crystal	symmetry	case	functional	remark	result
tetragonal C1 Ca4 Fe4 N3 P4	No. 107	-	PBEsol	-	density of states within about 0.4 eV of the Fermi level 0.437 states/eV per atom; energy of mixing from CaFePN and CaFePC in the P4/nmm structure -10.59 meV/atom
LaSnSe	P4/nmm	-	r²SCAN	-	density of states within about 0.4 eV of the Fermi level 0.432 states/eV per atom
CrPt12Pd3	P4/mmm	Fe substituting for Pt (site 2 of 5), 8.33% Fe	r²SCAN	-	density of states within about 0.4 eV of the Fermi level 1.018 states/eV per atom; spin polarisation near the Fermi level 9.44 %; net spin moment of the cell 9.105 μB; largest spin moment on one atom 3.585 μB
orthorhombic Hf5 Ir6 Mg1	No. 71	-	PBEsol	-	density of states within about 0.4 eV of the Fermi level 0.573 states/eV per atom; shear modulus (Hill average) 79.86 GPa; Young's modulus (Hill average) 211.5 GPa; Poisson's ratio (Hill average) 0.324; longitudinal speed of sound in a polycrystal 4.225 km/s; transverse speed of sound in a polycrystal 2.155 km/s
tetragonal Ni2 Pt1 Sc3	No. 123	-	PBEsol	-	density of states within about 0.4 eV of the Fermi level 0.658 states/eV per atom
YZr3N4	Cmmm	neutral H interstitial, 32-atom cell	PBEsol	-	density of states within about 0.4 eV of the Fermi level 0.278 states/eV per atom
triclinic Bi2 Mn1 O8 Pd3	No. 2	Sn_Bi, substitution level 1/4	r²SCAN+rVV10	-	density of states within about 0.4 eV of the Fermi level 0.148 states/eV per atom; spin polarisation near the Fermi level 11.31 %; net spin moment of the cell 5.772 μB; largest spin moment on one atom 2.651 μB
rhombohedral Ga2 Mg2 Pt3	No. 166	neutral Ga_i, 28-atom host supercell	r²SCAN+rVV10+SOC	-	density of states within about 0.4 eV of the Fermi level 0.203 states/eV per atom
Hf4SeS	P-6m2	N substituting for S, 1 in 4	MS-PBEl	-	density of states within about 0.4 eV of the Fermi level 0.362 states/eV per atom
monoclinic As5 S1 Y6	No. 12	neutral S_i, 36-atom host supercell	r²SCAN+rVV10	-	density of states within about 0.4 eV of the Fermi level 0.128 states/eV per atom
monoclinic Ge1 Ni1 Pt5 Si2	No. 5	neutral Pt_Ge, 36-atom host supercell	r²SCAN+SOC	-	density of states within about 0.4 eV of the Fermi level 0.352 states/eV per atom
tetragonal Cd6 Cu1 In1 O8	No. 111	-	PBEsol	doubtful: it relaxed to a cell whose proportions differ from the given one's by over 8%	density of states within about 0.4 eV of the Fermi level 0.349 states/eV per atom; spin polarisation near the Fermi level -25.34 %; largest spin moment on one atom 0.225 μB
tetragonal Ga1 Rh2 Si1 Y1	No. 129	Zr_Y, substitution level 1/8	HISS	-	density of states within about 0.4 eV of the Fermi level 0.312 states/eV per atom
monoclinic Co1 Fe3 Ni3 Pt1	No. 8	-	PBEsol	-	density of states within about 0.4 eV of the Fermi level 1.029 states/eV per atom; spin polarisation near the Fermi level -46.95 %; largest spin moment on one atom 2.707 μB
cubic In3 Sn1	No. 221	neutral C_i, 32-atom host supercell	HSE06	doubtful	density of states within about 0.4 eV of the Fermi level 0.424 states/eV per atom
monoclinic Au2 Ni1 Pd1 Sn4	No. 10	Al_Sn (6-fold site), substitution level 1/16	HSE06	-	density of states within about 0.4 eV of the Fermi level 0.316 states/eV per atom